DFT results

## monoclinic HfO2, O–Ti complex (O_i–Ti_Hf), charge -2, on the O site with 3 Hf at 2.04 to 2.14 Å, atom: Hf with 8 O at 2.05 to 2.37 Å, 1.9 Å from the defect
PBEsol ΔSCF on r²SCAN geometries results
remark: such values missed their lab check, which had only other elements; the frozen core may make Hf's shifts 10 to 20% too large
Hf 4f binding energy shift with respect to the pristine bulk: -0.57 eV